Simulation summary

Task: estimate the DFT-PBEsol result for hexagonal-diamond Ge (#194) (under uniaxial strain of +2.4% in the [11-20] direction, other dimensions fixed).
Answer: lowest zone-center optical phonon frequency (negative if imaginary) 49.49 cm-1

Task: estimate the DFT-r2SCAN result for GeZrO3 (Amm2).
Answer: average electron effective mass 0.58 m₀

Q: What does DFT-PBE give for Zr2Al3C4 (P63/mmc) (-2% biaxial strain in the (11-20) plane)?
A: The density of states within about 0.4 eV of the Fermi energy is 0.112 states/eV per atom, the strain energy per atom is 12.84 meV atom⁻¹ and the mean in-plane stress (negative in compression) is -8.669 GPa.

Q: What does DFT-r2SCAN give for ordered Sn<sub>0.5</sub>Ge<sub>0.5</sub>N (#46)?
A: The average electron effective mass is 0.27 m₀.

Q: What does DFT-PBEsol give for fluorite-type CuAl<sub>2</sub> (#225)?
A: The lowest zone-center optical phonon frequency (negative if imaginary) is 263.8 cm-1.

Q: What does revPBE give for Ga<sub>2</sub>NAs (#156)?
A: The V/N is 17.7 Å³/atom.

Task: estimate the DFT-PBEsol result for IrRhAl<sub>2</sub> (#123).
Answer: V/N 13.2 Å³/atom

Q: What does DFT-PBE give for orthorhombic H8 Nb1 Sb1 (Cmmm) (remark: doubtful: it includes the strain energy of another functional's geometry)?
A: The ΔH<sub>f</sub> is 0.37 eV/atom.

Q: What does DFT-PBEsol give for Pt<sub>2</sub>Ru<sub>2</sub>GeSi<sub>3</sub> (#6) (remark: doubtful)?
A: The density of states within about 0.2 eV of the Fermi energy is 0.118 states/eV per atom.

Task: estimate the GFN1-xTB (tight binding) result for HfTi3Se8 (I-42m) (remark: doubtful).
Answer: V/N 20.3 Å³/atom

Q: What does DFT-PBEsol give for Mg<sub>2</sub>TiHfO<sub>6</sub> (#146) (fixed Mg<sub>2</sub>TiGeO<sub>6</sub> cell)?
A: The nearest-neighbor distance averaged over all atoms is 1.927 angstrom and the average Hf-site bond length (6 nearest neighbors) is 2.053 angstrom.

Task: estimate the rev-vdW-DF2 result for SnHfO<sub>4</sub> (#65).
Answer: theoretical min. direct gap 2.168 eV